Calculated properties

BaCd2InSn [P4/nmm, no. 129] by r2SCAN => net spin moment 0.00 μB/atom
Na3W2O7 [Cmc21, no. 36] by r2SCAN+rVV10 => cell volume per atom 11.9 Å³/atom
Na4CaFe3(PO4)4 [P-1] by r2SCAN+U => bulk modulus B 90 GPa
KMoF4 [P21/c, no. 14], temperature: 300 by r2SCAN (remark: without scattering by spins) => maximum directional lattice thermal conductivity at 300 K from the Boltzmann transport equation with r2SCAN 0.98 W/m-K, average lattice thermal conductivity κ_L at 300 K without isotope scattering (Boltzmann transport equation, r2SCAN) 0.85 W/m-K, κ_ph,a (300 K, r2SCAN BTE) 0.77 W/m-K, b-axis lattice thermal conductivity at 300 K from the Boltzmann transport equation with r2SCAN 0.87 W/m-K, r2SCAN BTE lattice thermal conductivity along c at 300 K 0.85 W/m-K